Calculated properties

Compound & Symmetry & Case & Theory & Remark & Result \\
\hline
P6/mmm YGa2(10-11) on I-42d MgGeAs2(110) & - & - & r2SCAN+rVV10 & - & shortest nearest-neighbour distance across the interface 2.45 angstrom; interfacial dipole -0.158 eV \\
P-3m1 SrMg2Sb2(0001) on P-421m BaSe3(100) & - & - & r2SCAN+rVV10 & - & work of separation (WoS) 0.871 J/m²; shortest nearest-neighbour distance across the interface 2.53 angstrom; interfacial dipole -0.672 eV \\
monoclinic Ta$_2$Se$_3$(10$\bar{1}$)/tetragonal InGaP$_2$(100) [zincblende (110)] interface & - & - & r2SCAN+rVV10 & - & shortest nearest-neighbour distance across the interface 3.05 angstrom; interfacial dipole 0.0247 eV \\
I-42d ZnSnP2(100) on I4mm Pb2ZrTiO6(110) [perovskite (100)] & - & - & r2SCAN+rVV10 with HSE06 band edges & - & valence band step from Pb$_2$ZrTiO$_6$ to ZnSnP$_2$ -0.133 eV \\
orthorhombic Ca$_2$SnO$_4$(101)/tetragonal SnO$_2$(110) interface & - & - & r2SCAN+rVV10 & - & work of separation (WoS) 1.29 J/m²; shortest nearest-neighbour distance across the interface 1.99 angstrom; interfacial dipole -1.39 eV \\
cubic SiGe(110) covered by tetragonal CuInS$_2$(110) & - & - & r2SCAN+rVV10 with HSE06 band edges & - & valence band step from SiGe to CuInS$_2$ -0.930 eV; conduction band step from SiGe to CuInS$_2$ -0.750 eV \\
R-3m RbTbSe2(10-11) on I-42d CuAlSe2(110) & - & - & r2SCAN+rVV10 & - & work of separation (WoS) 0.367 J/m²; shortest nearest-neighbour distance across the interface 2.38 angstrom; interfacial dipole -1.38 eV \\
V$_5$Se$_4$ & C2/m, #12 & - & r2SCAN & - & formation enthalpy -0.88 eV per atom \\
cubic SrMg(111)/trigonal TiS$_2$(0001) interface & - & - & r2SCAN+rVV10 & this method failed a lab check: work of separation & work of separation (WoS) 2.04 J/m² \\
Ir(111) on top of ThO$_2$(110) & - & - & r2SCAN+rVV10 & - & film–substrate separation 2.46 angstrom \\
BeCdSn$_2$P$_4$ & I$\bar{4}$, #82 & - & r2SCAN & - & G 41 GPa; Young's modulus 104 GPa \\
cubic Si(110)/hexagonal YSF(0001) interface, fit 2 & - & - & r2SCAN+rVV10 & - & work of separation (WoS) 0.825 J/m²; shortest nearest-neighbour distance across the interface 1.65 angstrom; interfacial dipole -0.509 eV \\
Rb$_2$SiAs$_2$ & Ibam, #72 & (100) surface & r2SCAN & - & surface formation energy 0.23 J/m² \\
hexagonal MoS$_2$(0001) covered by orthorhombic KAuO$_2$(001) & - & - & r2SCAN+rVV10 with HSE06 band edges & - & valence band step from MoS$_2$ to KAuO$_2$ 0.271 eV; conduction band step from MoS$_2$ to KAuO$_2$ 1.72 eV \\
CaNi$_4$O$_8$ & R$\bar{3}$m, #166 & (01$\bar{1}$5) surface & r2SCAN+U & may be polar & surface formation energy 0.96 J/m² \\
Pm-3m NbO(110) on Pm-3m LaAlO3(110) & - & - & r2SCAN+rVV10 with HSE06 band edges & this method failed a lab check: a barrier's change between two metals on one substrate & n-type SBH 0.613 eV; p-type SBH 4.26 eV \\